First-principles data

transition state in the aqueous cleavage of the Ge-H bond of GeH(SiH3)2-H (a cluster model of SiGe) by acid hydrolysis with H3O⁺, 3 further explicit waters, etchant at 1 mol/L, direct path with no adduct; at this point: Ge-O forms, Ge-H breaks and 2 H transfers | B3LYP-D4/C-PCM | Ge-H distance (bond to the leaving group) 1.806 Å | magnitude of the imaginary frequency 675 cm-1 | Ge-O distance (forming bond) 2.353 Å | angle between the forming bond and the bond to the leaving group 173 degrees
H/Si(110) (H-capped everywhere but the reacting site), band of the Si-H stretch of SiH3 bonded to Si (the higher in wavenumber of 2 such; one mode per cell) at the reacting site after the step SiH3CH3(g) → SiH3* + CH3* (at two bonded surface atoms (bare Si and bare Si)), 1.3 nm² surface cell | DFT (PBEsol) (remark: not checked against measurements; the product may have lower forms) | infrared intensity (per cell, field normal to the surface) 0.3 km/mol
3C-SiC (F-43m) with S on 3.12% of the Si sites (1.5×10²¹ cm⁻³), periodic array of neutral dopants, at the undoped r2SCAN lattice, site symmetry 3m, no spin-orbit coupling | TASK on r2SCAN geometries (remark: not checked against measurements) | shift of the valence band edge on doping (aligned at the host's cores) -0.005 eV | spectral weight kept by the valence band edge 91 % | share of the valence band edge on S 2.5 %
the reaction Ru(Me-amd)2(CO)2* → Ru(CH3NC(CH3)NCH2)(Me-amd)(CO)2* + H* on Ru(0001) precovered with 5.0 H per nm², 1.59 nm² cell, Me-amd: N,N'-dimethylacetamidinate | optB88-vdW//rev-vdW-DF2 (remark: the same calculation in rev-vdW-DF2 missed its lab check on clean surfaces' barriers; the search may have missed a lower arrangement of the layer; the clean surface was searched harder than the layer) | energy of the transition state less that on the clean surface, both relative to the gas 0.21 eV
hydroxyl-terminated α-Al2O3(0001), 15.3 bridging OH per nm², reaction O-H* + Mn(EtCp)2 → O-Mn(EtCp)* + EtCpH (first ligand exchange), 1.37 nm² supercell | transition-state theory on HSE06-D3(BJ)//r2SCAN+rVV10 (remark: r2SCAN+rVV10 missed its lab check on barriers; crowded by its periodic images) | log10 of the rate constant of crossing the barrier in s⁻¹ (from the adsorbed state, 100 °C) 0.4 | log10 of the rate constant of crossing the barrier in s⁻¹ (from the adsorbed state, 200 °C) 3.1 | log10 of the rate constant of crossing the barrier in s⁻¹ (from the adsorbed state, 300 °C) 4.9 | log10 of the rate constant of crossing the barrier in s⁻¹ (from the adsorbed state, 400 °C) 6.1
cubic OsAl (space group Pm-3m, no. 221), Mo_Os defect | r2SCAN meta-GGA | Bader charge of Mo -0.11 e | magnetic moment of Mo 0 μB | relaxation volume 4.0 Å³ | shortest Mo-Os distance 2.60 Å | shortest Mo-Al distance 2.65 Å
In-Zn-O in the amorphous phase (In:Zn at. ratio 2:1), In atom (bonded to 5 O; 3.75 Å from the defect) at an O vacancy holding one H (charge +1; as H on metal; the missing O was bonded to 3 In and 1 Zn; nearest metals In at 1.9 Å, In at 2.3 Å, In at 2.3 Å, Zn at 2.7 Å and In at 3.3 Å) | r2SCAN meta-GGA (remark: such values missed their lab check, which had only other elements; a learned potential made the glass) | quadrupole coupling C_Q of ¹¹⁵In 172 MHz | field-gradient asymmetry η 0.37
silanol-terminated SiO2(101) in the α-cristobalite structure, α_OH = 4.9 OH/nm² (single silanols only), reaction O-MoCl4* + iPrOH → O-MoCl3(OiPr)* + HCl (co-reactant's ligand exchange; following O-H* + MoCl5 → O-MoCl4* + HCl; the grafted Mo is bonded to one O of the surface), 1.63 nm² supercell | rev-vdW-DF2//r2SCAN+rVV10 (remark: r2SCAN+rVV10 missed its lab check on barriers; the path ends above the lowest product, and the step's own rise may be far lower) | overall barrier (largest rise from any state to a later one, desorption included) 1.16 eV
aluminum fluoride (AlF3), F recoil, α-AlF3, 2 Al neighbours, 176-atom supercell at 0 K, PKA ≈3° off a bond axis pointing away from that neighbour, 29° from the closest bond direction, 57° from c, impact parameter 0.8 Å with the F atom 5.0 Å ahead, single trajectory at E_PKA = 39.1 eV | r2SCAN molecular dynamics | distance of the struck atom from its site (at 342.76 fs) 3.44 Å
the aqueous cleavage of the Si-O bond of Si(OSiH3)F2-OSiH3 (a cluster model of SiO2) by acid hydrolysis with H3O⁺, 4 further explicit waters, etchant at 1 mol/L, associative path | ωB97M-V/SMD//B3LYP-D4 (remark: this method missed its lab check; probably too high, as the hydronium must stay beside the bond) | Gibbs energy barrier at 25 °C (largest rise from the reactants or any minimum reached first) 65.1 kJ/mol | log10 of the Eyring rate per bond in s⁻¹ (25 °C, 1 mol/L of etchant) 1.4 | log10 of the second-order Eyring rate constant per bond in L mol⁻¹ s⁻¹ (25 °C, dilute limit) 1.4
amorphous multicomponent oxide with In, Ga and Zn cations in a mole ratio of 1:3:6, Zn atom (bonded to 4 O; 3.49 Å from the defect) at an O vacancy (charge 0; the missing O was bonded to 1 Ga and 3 Zn; nearest metals Zn at 1.5 Å, Ga at 1.6 Å, Zn at 2.0 Å, Zn at 2.7 Å and Zn at 3.5 Å) | r2SCAN meta-GGA (remark: not checked against measurements; a learned potential made the glass; with the core hole its sign may differ) | initial-state Zn 1s binding-energy shift (relative to its element's mean in the defect-free film) 0.23 eV | initial-state Zn 1s binding-energy shift (relative to the same atom without the defect) 0.22 eV
Cu3Al (space group Pmmn), free-standing 0.39 nm thick (010) film, with the a axis shorter than b, 3 atomic layers, both faces Al/Cu-terminated | PBEsol on rescaled r2SCAN geometries (remark: not checked against measurements) | excess energy over the bulk crystal (0 K, surplus atoms referred to Al metal) 0.619 eV/atom | excess energy per nominal surface area (0 K, surplus atoms referred to Al metal) 1.60 J/m²
Ge(110):H, one H on each top Ge atom, after substituting Cl for 8.8 H per nm², removal of one surface atom as GeCl4(g), 1.36 nm² supercell | r2SCAN+rVV10 (remark: not checked against measurements; an upper bound) | removal energy (at the easiest site found, with any ligands taken from the surface) 2.30 eV
bare Ni(111), ordered monolayer of the amine C8H19N (R-NH2 → RNH2*, R = octyl), 4.81 molecules per nm², 1 per cell | rev-vdW-DF2 | number of gauche bonds in the tails 0 per cell | mean number of bonds to the surface 1 per molecule | bond length from the molecule's N to the surface's Ni 2.04 Å
2H-WSe2 (space group P63/mmc), Cl on Se's site next to N on Se's site, 2H polytype, at the measured lattice, charge 0, C3v symmetry | r2SCAN meta-GGA | mean distance from N to 3 W neighbours (for the defect's N) 1.995 Å | mean distance from Cl to 3 W neighbours (for the defect's Cl) 2.545 Å | net spin moment 0 μB
cubic iridium (Ir) (space group Fm-3m, no. 225), decohesion at a (111) layer of tin atoms substituting for iridium, 1 Sn per 4 primitive in-plane unit cells (planar density 3.91 × 10¹⁴ cm⁻²), electrically neutral cell, fracture plane between layers 2.22 Å apart, Sn inside the crystal before fracture | r2SCAN meta-GGA | Bader charge of Sn 1.28 e | shortest Sn-Ir distance 2.718 Å | expansion normal to the sheet 0.11 Å
reaction MoH2Cp2(g) + 2 SiH4(g) → MoSi2(s) + CpH(g) + 5/2 C2H2(g) + 9/2 H2(g) | optB88-vdW//rev-vdW-DF2 (remark: this method missed its lab check, putting depositions too far uphill) | electronic reaction energy 3.89 eV | reaction free energy with each gas at 1 bar (200 °C) 0.28 eV | reaction free energy with each gas at 1 bar (300 °C) -0.40 eV | reaction free energy with each gas at 1 bar (400 °C) -1.10 eV
the aqueous cleavage of the Si-O bond of SiH(CH3)2-OSiH3 (a cluster model of a silylated oxide or low-k film) by HF2⁻, 3 further explicit waters, etchant at 1 mol/L, associative path | DLPNO-CCSD(T)/CBS//B3LYP-D4 plus ωB97M-V/SMD solvation (remark: this method missed its lab check; the change with temperature is unreliable) | log10 of the Eyring rate per bond in s⁻¹ (80 °C, 1 mol/L of etchant) -0.2
a-Ga2O3, Ga atom (with a share of the trapped electrons; neighbours O at 1.85, 1.93 and 1.99 Å; nearest metal Ga at 2.47 Å; 1.46 Å from the defect) at an O vacancy with one H 2.4 Å away (charge -1; as H on metal; the missing O was bonded to 4 Ga; the metals nearest to the vacant site are Ga at 1.2 Å, Ga at 1.5 Å, Ga at 3.2 Å, Ga at 3.4 Å and Ga at 3.4 Å) | LAK on r2SCAN geometries (remark: such values missed their lab check; a learned potential made the glass; metals trap two of the electrons) | quadrupole coupling C_Q of ⁷¹Ga 25.9 MHz | field-gradient asymmetry η 0.48
In-Ga-O in the amorphous phase (In:Ga at. ratio 3:1), Ga atom (bonded to 4 O at 1.81 to 1.93 Å), quenched structure 5, no defects | HSE06 on r2SCAN geometries (remark: such values missed their lab check; a learned potential made the glass; the sign means little, as η is near 1) | quadrupole coupling C_Q of ⁷¹Ga 18.3 MHz
wurtzite-type AlN(0001) layer contacted on both sides by grounded IrAl(110) electrodes, 8 cation planes thick, CsCl-type IrAl strained to fit the film, abrupt single-domain model, polarized from bottom to top, with one N vacancy in the outermost layer at the top interface, one per 83 Å², neutral cell | PBEsol on r2SCAN+rVV10 geometries (remark: not checked against measurements; the electrode is strained by up to 5.8%) | vacancy formation energy (relative to N2 at 0 K, uncorrected) 2.91 eV
argutite (germanium dioxide), (N_O + Va_O) complex, charge 0, spin 1/2, about C2v symmetry, nucleus: O with 3 Ge at 1.88 to 1.92 Å, 3.52 Å from the atom with the most spin, mean of 2 alike | HSE06 hybrid DFT (remark: this charge is never the stable one) | isotropic ¹⁷O hyperfine coupling a -29.4 MHz | axial ¹⁷O hyperfine coupling b (A∥ = a + 2b) -2.67 MHz | quadrupole coupling eQVzz/h of ¹⁷O 8.56 MHz | field-gradient asymmetry η 0.09 | net spin on the atom (in its Voronoi cell) 0.020 electrons | net s spin on the atom (in its PAW sphere) 0.003 electrons
the reaction Mo((CH3)3CN)2(N(CH3)2)2* → Mo((CH3)3CN)(N(CH3)2)2* + (CH3)3CN* on Mo(321) precovered with 5.4 CH3 per nm², 1.67 nm² cell | rev-vdW-DF2 (remark: this method missed its lab check on clean surfaces' barriers; the layer rearranges into a higher form than its reference, and a lower one may exist; an adsorbed state may be short-lived; the barrier may be far too high, as the path may not begin at the reactant's lowest pose; the search may have missed a lower arrangement of the layer; no saddle was found on the path) | energy of the proposed path's top above the adsorbed reactant 0.61 eV
CaMgSi2O6 (amorphous), reaction Mg-O + HF → Mg-F + H-O of one molecule with one Mg-O bond, one typical site: 1.97 Å bond, attacked Mg with 4 O neighbors, leaving O with 1 Si and 2 Mg neighbors, angles to the bond 112° and 125° | PBE0-D3(BJ) on r2SCAN+rVV10 geometries (remark: a learned potential made the glass; the molecule falls apart with no barrier; the attacked bond doesn't fully break) | computed gap of the cell at Γ (in the product) 6.62 eV